Calculated properties

Within GAM, Ca2YFe3O8 (P4/mmm) is found to have a density of states within about 0.4 eV of the Fermi energy of 0.301 states/eV per atom, a spin polarization near EF of -47.16 % and a maximum local spin moment of 3.926 μ_B.
TaPt2Pd (Pmmn) was studied in LAK (remark: doubtful: it includes the strain energy of another functional's geometry), where its formation enthalpy equals -0.7 eV/atom.
Within r²SCAN, NiPtAl2 (P4/mmm) is found to have a lattice parameter along the a axis of 4.057 Å, a lattice constant c of 3.203 Å, a density of 9.692 g/cc, a mean distance to the closest neighbouring atom of 2.585 Å, a shortest Ni nearest-neighbour distance of 2.585 Å and a distance from Ni to its farthest first-shell neighbor of 3.203 Å.
HgSnSTe (R3m) was studied in r²SCAN, where its density of states within about 0.2 eV of the Fermi energy equals 0.248 states/eV per atom.
Within B1WC, Ba3Mg2Cu2Bi4 (P-3m1) ((0001) plane strained biaxially by +2%) (remark: doubtful: the run may have ended in a false, metastable or unconverged electronic or spin state) is found to have a calculated bandgap energy of 0.3 eV.
Cs3RbOI2 (Immm) ((001) biaxial strain, ε∥ = +2%, ε⊥ = 0) was studied in PET-OMat-S (machine-learned potential), where its E_strained − E_unstrained equals 2.598 meV atom⁻¹ and its average in-plane stress (σxx + σyy)/2 (tensile > 0) equals 0.418 GPa.
Within HSE, Ca3GeO5 (P-43m) (-1% biaxial strain in the (001) plane) is found to have a density of 3.507 g/cc, a mean distance to the closest neighbouring atom of 2.037 Å, a shortest O nearest-neighbour distance of 1.738 Å, a distance from O to its farthest first-shell neighbor of 2.640 Å and a (001) out-of-plane strain of 1.414 %. In the lab, unstrained Ca3GeO5 (triclinic, P-1) shows a density of 3.55 g/cm³.
Ca2Ir2Al (Immm) (+1.5% uniaxial strain along [001], other dimensions held) was studied in vdW-DF-C09, where its calculated bandgap energy equals 0.0 eV.
ScIn2YN4 (Pmm2) was studied in r²SCAN, where its me* equals 0.25 m_e.
Within SevenNet-0 (machine-learned potential), RbLiCoSe2 (I-4m2) (remark: not the ground state) is found to have an elastic modulus C44 of 8.71 GPa, a VRH Poisson's ratio of 0.284, a vL (polycrystal) of 2.862 km s⁻¹, an aggregate shear-wave velocity VS of 1.572 km s⁻¹ and a Debye temperature from elastic constants of 181.3 K.
Within GGA-PBEsol, InAl5As4P2 (P3m1) (at 6 GPa) is found to have a calculated bandgap energy of 1.3 eV.
Within r²SCAN, SrNiAgSi (R3m) is found to have a density of states within about 0.2 eV of the Fermi energy of 0.445 states/eV per atom and an average Fermi velocity of 5.881 10⁵ m/s.